| crystal | case | functional | remark | result |
|---|---|---|---|---|
| hydroxylated α-cristobalite SiO2(101) with 4.9 single silanols per nm² | reaction Hf-O-H* + SiCl4 → Hf-O-SiCl3* + HCl (next cycle's ligand exchange; following O-H* + HfCl4 → O-HfCl3* + HCl and then O-HfCl3* + H2O → O-HfCl2(OH)* + HCl and then O-HfCl2(OH)* + H2O → O-HfCl(OH)2* + HCl and then O-HfCl(OH)2* + H2O → O-Hf(OH)3* + HCl; the grafted Hf is bonded to one O and one OH of the surface), surface supercell of 1.63 nm² | r²SCAN+rVV10 | not checked against measurements | adsorption energy before reaction, E(adsorbed) − E(separated) -0.68 eV; reaction energy with both reactants and products at infinite separation -0.45 eV; energy change from the separated reactants to the separated products, at the energetically preferred site found -0.71 eV; product-complex energy relative to the separated reactants (products adsorbed, not yet desorbed) -1.02 eV; desorption energy E_des (gaseous product) 0.56 eV |
| a-InGaZnO4 obtained at a quenching rate of 3 K ps⁻¹ | O atom (bonded to 1 In and 2 Zn; 3.83 Å from the defect) at interstitial H (charge -1; as a hydroxyl; nearest metals In at 2.5 Å, Zn at 2.6 Å, In at 2.6 Å, Ga at 2.8 Å and Zn at 2.8 Å) | HSE06 on r²SCAN geometries | such values missed their lab check; a learned potential made the glass; it may ionize in a larger cell; metals trap two of the electrons, and in HSE06 such forms are almost never as stable as charge +1 | NQCC C_Q for ¹⁷O 4.43 MHz |